DFT results

Task: estimate the CCSD(T)//ωB97X-D3(BJ) result for Nb⁻ production from gas-phase NbH by electron attachment with H atom loss (remark: not checked against measurements; an atom's spin-orbit lowering may be too small).
Answer: thermochemical threshold energy at 0 K 1.84 eV

Q: What does one-shot HSE06 on r2SCAN+rVV10 orbitals and geometries give for a T-phase (P42/nmc) Hf0.5Zr0.5O2 (110) film with 6 layers of metal ions and vacuum on both sides (2 NH3 adsorbed on each side of the slab per 26 Å² cell, Hf and Zr on alternating planes, indexed to a 3.6 × 3.6 × 5.2 Å bulk cell) (remark: not checked against measurements; it may have no barrier to the lower form; sensitive to the arrangement of H; only metastable)?
A: The change in ionisation energy from the bare film (from the bulk band edge, mean of both faces) is -2.59 eV.

Task: estimate the HSE06 (partly with r2SCAN force constants) + T-matrix and Boltzmann transport result for Sc on Al's site in wurtzite AlN (P63mc) (neutral, 1e20 defects/cm³) (remark: the same calculation in r2SCAN missed its lab check).
Answer: mean phonon-defect scattering rate from the force-constant change alone (2 THz) 0.29 ns⁻¹, mean phonon-defect scattering rate from the force-constant change alone (3 THz) 1.6 ns⁻¹, mean phonon-defect scattering rate from the force-constant change alone (4 THz) 6.5 ns⁻¹, mean phonon-defect scattering rate from the force-constant change alone (6 THz) 77 ns⁻¹, mean phonon-defect scattering rate from the force-constant change alone (8 THz) 52 ns⁻¹ and mean phonon-defect scattering rate from the force-constant change alone (12 THz) 12 ns⁻¹

Q: What does rev-vdW-DF2 give for the reaction Ni(tmeda)Cl2(g) + 2 Al(C2H5)3(g) → Ni(s) + 2 Al(C2H5)2Cl(g) + tmeda(g) + C2H4(g) + C2H6(g) (tmeda: tetramethylethylenediamine) (remark: this method missed its lab check, putting depositions too far uphill)?
A: The electronic reaction energy is -1.64 eV, the reaction free energy with each gas at 1 bar (200 °C) is -3.29 eV, the reaction free energy with each gas at 1 bar (300 °C) is -3.61 eV and the reaction free energy with each gas at 1 bar (400 °C) is -3.92 eV.

Task: estimate the scalar-relativistic r2SCAN result for a single gas-phase pair of neutral Ta and Au atoms (energetically most favorable electronic state identified).
Answer: highest occupied orbital energy (0.45 Å apart) -3.74 eV, highest occupied orbital energy (0.5 Å apart) -3.50 eV, highest occupied orbital energy (0.6 Å apart) -3.75 eV, highest occupied orbital energy (0.7 Å apart) -4.03 eV, highest occupied orbital energy (0.8 Å apart) -4.61 eV and highest occupied orbital energy (0.9 Å apart) -4.60 eV

Task: estimate the ωB97M-V//ωB97X-D3(BJ) result for the gas-phase DEA channel Ga(OSiH3) + e⁻ → Ga⁻ + SiH3O (remark: not checked against measurements; an atom's spin-orbit lowering may be too small).
Answer: thermochemical threshold energy at 0 K 4.81 eV

Q: What does harmonic transition-state theory on r2SCAN+rVV10//rev-vdW-DF2 give for dissociation of adsorbed W((CH3)3CN) into W* and (CH3)3CN* on W(110) (remark: the same calculation in rev-vdW-DF2 missed its lab check on barriers; a bond is so stretched that an adsorbate may be little more than its pieces; a ligand is bound by another atom than usual; the saddle has no imaginary mode on a rigid slab; the path may not begin at the reactant's pose)?
A: The log10 of the forward rate constant in s⁻¹ (200 °C) is 3.9, the log10 of the forward rate constant in s⁻¹ (300 °C) is 5.4 and the log10 of the forward rate constant in s⁻¹ (400 °C) is 6.4.

Task: estimate the HSE06 ΔSCF result for a Si atom (bonded to 1 H at 1.65 Å, 2 Si at 2.33 to 2.34 Å and 2 Ge at 2.37 to 2.56 Å; bonded to the added H; 7.5 Å into the Si0.75Ge0.25 from the Si0.75Ge0.25/SiO2 interface at the channel's upper face) at interstitial H (charge -1; 7.5 Å into the Si0.75Ge0.25 from the Si0.75Ge0.25/SiO2 interface at the channel's lower face) in a stack of HfO2/SiO2/Si0.75Ge0.25(001) (channel strained to Si) (remark: atoms' shifts narrowly missed their lab check; one small model of the interface; the alloy is an ordered stand-in; the frozen core made Si's shifts 12% too large in test molecules).
Answer: core-level Si 2p binding-energy shift (relative to the mean line inside the Si0.75Ge0.25 without the defect) -0.46 eV

Task: estimate the RPBE result for interstitial C at the Σ3 (111)[1-10] symmetric tilt grain boundary in fluorite NiSi2 (one solute atom per 0.88 nm²) (remark: not checked against measurements).
Answer: segregation energy from an interstitial site in bulk NiSi2 (negative if bound) (most stable site) -0.92 eV

Q: What does HSE06-D3(BJ)//r2SCAN+rVV10 with a CCSD(T) cluster correction give for the etch step (*O)3Si(CH3) + H2O(g) → (*O)2Si(CH3)(OH) + *OH (H2O breaking the Si-O back bond) on α-cristobalite SiO2(101) with 4.9 Si-CH3 per nm² (simulation box with 1.63 nm² in-plane area) (remark: not checked against measurements)?
A: The adsorption energy before reaction (negative if bound) is -0.31 eV and the reaction energy (from the separated reactants to the product) is 1.15 eV.

Task: estimate the PBE0-D3(BJ)//ωB97X-D3(BJ) result for the gas-phase dissociative ionization e⁻ + BCl2(NEtMe) → BCl(NEtMe) + Cl⁺ + 2 e⁻ (remark: not checked against measurements).
Answer: thermochemical threshold energy at 0 K 18.04 eV

Task: estimate the r2SCAN with a full core hole result for an O atom (neighbours Zn at 1.88 Å (which has 3 O), Zn at 1.98 Å (4 O), Zn at 2.05 Å (4 O), Zn at 2.12 Å (4 O); 2.34 Å from the defect) at an O vacancy (charge +2; the missing O was bonded to 2 In and 2 Zn; nearest metals Zn at 2.2 Å, In at 2.3 Å, In at 2.4 Å, Zn at 2.5 Å and Zn at 3.4 Å) in amorphous InGaZnO4 (remark: such values missed their lab check; a learned potential made the glass).
Answer: shift of the onset of the O K-edge absorption (relative to the same atom without the defect) -0.10 eV and shift of the centroid of the O K-edge absorption (relative to the same atom without the defect) -0.40 eV